First-principles data

LAK on r2SCAN+rVV10 geometries run on 2H-WS2 (P63/mmc) substitutionally doped with carbon to 7.7×10²⁰ cm⁻³ (2.08% of the sulfur sites), layered crystal in bulk form, neutral dopant superlattice, r2SCAN+rVV10 cell parameters of the undoped host, SOC excluded (remark: not checked against measurements) finished: energy of the conduction valley at 0.25 of the way from K to H relative to the band edge (undoped host) = 0.164 eV, change on doping in the energy of the conduction valley at 0.25 of the way from K to H relative to the band edge = -0.083 eV
HSE06 on r2SCAN+rVV10 geometries run on 2H-WSe2 (P63/mmc) with Cl on 6.25% of the Se sites (2.0×10²¹ cm⁻³), bulk layered crystal, periodic array of neutral dopants, at the undoped r2SCAN+rVV10 lattice, no spin-orbit coupling (remark: not checked against measurements) finished: energy of the conduction valley at 0.25 of the way from K to H relative to the band edge (undoped host) = 0.259 eV, change on doping in the energy of the conduction valley at 0.25 of the way from K to H relative to the band edge = 0.297 eV, depth of the valence valley at K below the valence band edge (undoped host) = 0.192 eV, change on doping in the depth of the valence valley at K below the valence band edge = -0.043 eV